- diamond cubic Si (Fd-3m), Al on Si's site next to interstitial Co, charge 0, spin 1, about C3v symmetry, nucleus: Si with 4 Si at 2.35 to 2.36 Å, 4.53 Å from the atom with the most spin, mean of 3 alike: HSE net spin on the atom (in its Voronoi cell) 0.005 electrons, net s spin on the atom (in its PAW sphere) 0.001 electrons, net p spin on the atom (in its PAW sphere) 0.002 electrons
- alpha-quartz SiO2 (P3221), Sc on Si's site, charge 0, spin 1/2, about C1 symmetry, nucleus: Si with 4 O at 1.59 to 1.63 Å, 4.18 Å from the atom with the most spin: r2SCAN on HSE06 geometries (remark: HSE06, which gave the structure, may spread the hole too far) net spin on the atom (in its Voronoi cell) -0.001 electrons
- 4H-SiC (P63mc), As on Si's site next to a vacancy of Si, 4H polytype, charge -1, spin 1, on the quasi-cubic site of Si and the quasi-cubic site of Si, about C1 symmetry, nucleus: Si with 4 C at 1.83 to 1.90 Å, 1.83 Å from the atom with the most spin, the lower in isotropic coupling's size of 2 such: DD-PBE0 on HSE06 geometries net spin on the atom (in its Voronoi cell) 0.006 electrons
- β-Si3N4, antisite Si on the N sublattice neighboring the N vacancy, charge +1, spin 1/2, on the N site with 3 Si at a mean 1.73 Å and the N site with 3 Si at a mean 1.74 Å, about C1 symmetry, nucleus: Si with 3 N at 1.73 Å, with the most spin: HSE net spin on the atom (in its Voronoi cell) 0.288 electrons, net s spin on the atom (in its PAW sphere) 0.048 electrons, net p spin on the atom (in its PAW sphere) 0.098 electrons, net d spin on the atom (in its PAW sphere) 0.011 electrons